formula	system	theory	remark	principal ²⁷Al hyperfine coupling of smallest magnitude [MHz]	principal ²⁷Al hyperfine coupling of second-largest magnitude [MHz]	aluminum-27 A-tensor principal value with the largest magnitude [MHz]
wurtzite AlN	Ca_Al-Ca_Al pair, charge 0, spin 1, about C1 symmetry, nucleus: Al with 4 N at 1.86 to 1.90 Å, 3.81 Å from the atom with the most spin	hybrid DFT (HSE06)	the isotropic part lacks core polarization	-12.7	-13.6	-14.0